Simulation summary

1. NbWS$_{3}$Se [No. 156], Sb-for-W substitution (SbW), 1 out of 4: rev-vdW-DF2 (remark: doubtful) density of states within about 0.4 eV of the Fermi energy 0.509 states/eV per atom